O vacancy near the interface between monoclinic HfO2(001) and amorphous SiO2, HfO2 on top, interface 1, depth 3.4 Å into a-SiO2, 2 silicon neighbors by HISS (remark: one site in one model; one charge is only metastable; the same calculation in HSE06 missed its lab check) => transition level above valence band of monoclinic HfO2 (0/-1) 6.71 eV, transition level above valence band of monoclinic HfO2 (0/-2) 6.62 eV, transition level above valence band of monoclinic HfO2 (-1/-2) 6.52 eV
reactant complex of the gas-phase reaction HfCp2Cl2 + Si(OH)2(OSiH3)2 → Hf(OSi(OH)(OSiH3)2)Cp2Cl + HCl, singlet; second reactant: a molecular model of a geminal silanol; surface modeled: silica by PBE0-D3(BJ)//ωB97X-D3(BJ) (remark: not checked against measurements) => enthalpy at 298 K relative to the separated reactants -43.0 kJ/mol
amorphous InGaZnO4 of low density (4.75 g/cm³), O atom (bonded to 2 Ga and 1 Zn at 1.86 to 1.95 Å), defect-free, quenched sample 6 by DFT (r2SCAN) (remark: such values missed their lab check; a learned potential made the glass) => quadrupole coupling C_Q of ¹⁷O 5.75 MHz, field-gradient asymmetry η 0.27
atomic F adlayer on Si/Ti-terminated Ti5Si3(0001), simulation cell of 1.44 nm² in the surface plane by harmonic free energies on r2SCAN+rVV10//rev-vdW-DF2 (remark: not checked against measurements; rough, and ignores reactions; a lower bound, as no denser layer was counted) => equilibrium coverage (200 °C, under 10 Pa of F2) 18.1 per nm², equilibrium coverage (300 °C, under 10 Pa of F2) 18.1 per nm², equilibrium coverage (400 °C, under 10 Pa of F2) 18.1 per nm²
clean (110) surface of molybdenum, MoCl5 adsorbed on a full inhibitor layer of C6H6 (bound by C6H6 → C6H5* + ½ H2; 2.6 per nm²), lateral cell area: 1.54 nm² by optB88-vdW//r2SCAN+rVV10 (remark: not checked against measurements; the adsorbed precursor is ionized, so this holds only at about one per cell) => molecular adsorption energy (negative if bound) -1.67 eV
the aqueous equilibrium [Hf(OH)4(H2O)2] + H3PO4 ⇌ [Hf(HPO4)(OH)2(H2O)3] + H2O, ligand, in any protonation state: phosphate by DLPNO-CCSD(T)/CBS//B3LYP-D4 plus ωB97M-V/SMD solvation with no outer waters (remark: not checked against measurements, and ωB97M-V/SMD's mean absolute error on binding constants is 8.1 log units) => log10 of the equilibrium constant at 25 °C 11.4
gas-phase dissociative electron attachment e⁻ + TiCl3(acac) → TiCl3 + acac⁻, acac: acetylacetonato by PBE0-D3(BJ)//ωB97X-D3(BJ) (remark: not checked against measurements) => thermochemical threshold energy at 0 K 1.06 eV
tetragonal polymorph of ZrO2 (P42/nmc) with silicon replacing 6.25% of the host cations, relaxed lattice parameters and positions (zero stress), one Zr30Si2O64 SQS, no configurational averaging by hybrid DFT (HSE06) (remark: not checked against measurements; the tetragonal cell is distorted, and is tetragonal only on average) => mean optical permittivity 4.63
the gas-phase ligand exchange TaI5 + Al(CH3)2Cl → TaClI4 + Al(CH3)2I by collision-limit rate theory on CCSD(T)//ωB97X-D3(BJ) (remark: not checked against measurements; no saddle was found, and the real rate may be far lower) => log10 of an upper bound on the rate constant in cm³ molecule⁻¹ s⁻¹ (100 °C, high-pressure limit) -9.9, log10 of an upper bound on the rate constant in cm³ molecule⁻¹ s⁻¹ (200 °C, high-pressure limit) -9.8, log10 of an upper bound on the rate constant in cm³ molecule⁻¹ s⁻¹ (300 °C, high-pressure limit) -9.7, log10 of an upper bound on the rate constant in cm³ molecule⁻¹ s⁻¹ (400 °C, high-pressure limit) -9.6
isolated neutral Cl–Kr atom pair, lowest electronic state found, classical scattering, repulsive part of the potential, Cl projectile on a stationary Kr target, lab-frame energy by scalar-relativistic r2SCAN (remark: not checked against measurements) => nuclear stopping cross section (at 142 eV) 244 eV Å², nuclear stopping cross section (at 427 eV) 427 eV Å², nuclear stopping cross section (at 1423 eV) 677 eV Å², nuclear stopping cross section (at 4269 eV) 969 eV Å²
the Si vacancy on Ni/Si-terminated L12 Ni3Si(100), top atoms shifted to the lowest form found in the cut's own cell by RPBE (remark: the same calculation in r2SCAN missed its lab check on pure metals' adatoms; uses lower magnetic states in which it wasn't relaxed) => migration barrier 1.00 eV, activation energy of diffusion, formation plus migration (stoichiometric crystal at 300 °C) 1.63 eV
bare TiN(100), reaction Hf(NMe2)4 → C8H23HfN4* + H* (by C-H scission, on the surface's metal atoms; Hf(NMe2)4 = tetrakis(dimethylamido)hafnium), 1.16 nm² cell by rev-vdW-DF2//r2SCAN+rVV10 (remark: r2SCAN+rVV10 missed its lab check on barriers; crowded by its periodic images) => activation barrier (from the adsorbed state) 1.01 eV, transition-state energy (relative to the separated reactants) -1.50 eV
the gas-phase dissociative ionization e⁻ + GaF(NH2) → Ga(NH2) + F⁺ + 2 e⁻ by ωB97M-V//ωB97X-D3(BJ) (remark: not checked against measurements) => thermochemical threshold energy at 0 K 20.86 eV
MoSi2 in I4/mmm, O atoms dispersed at random in the lattice interstices, c = 5.8/100 per lattice site by DFT (PBEsol) => root-mean-square displacement of the atoms from their lattice sites 0.13 Å, largest principal strain against the perfect crystal at equal volume (in any cell, uncertain by up to 2 points) 1.4 %, mean number of Si neighbors of an interstitial 2.2, mean number of Mo neighbors of an interstitial 1.9
isolated neutral Ca–Bi atom pair, lowest-energy state found, with respect to the isolated atoms by scalar-relativistic PBE0 (remark: not checked against measurements) => interaction energy (0.7 Å apart) 766.9 eV, interaction energy (0.8 Å apart) 471.9 eV, interaction energy (0.9 Å apart) 304.2 eV, interaction energy (1 Å apart) 202.7 eV
rock-salt TiC in Fm-3m, Zr on Ti's site by RPBE (remark: not checked against measurements) => relaxation volume 6.3 Å³, slope of the formation energy with tensile biaxial strain in the (001) plane -142 meV/%, slope of the formation energy with tensile strain under uniaxial stress along [100] -57 meV/%